{"compound": "O vacancy with 2 N in place of 2 O beside it near the interface of monoclinic HfO2(001) on amorphous SiO2", "system": "at a depth of 0.2 Å in monoclinic HfO2 from interface 1", "method": "HISS", "remark": "one site in one model; a metastable level in HSE06; involves a charge at which two N have bonded as N2 or its anion; the defect moves or rebonds away from this site; its depth differs with its charge; the same calculation in HSE06 missed its lab check", "Et − EV (+6/+5, m-HfO2) [eV]": 3.33}